First-principles data

Formula	Symmetry	Method	Remark	Au3Ag–Ni3Ag mixing energy (Pmm2 endmembers as reference) [meV atom⁻¹]
monoclinic AgAu2Ni	Cm	PBEsol	doubtful	41.10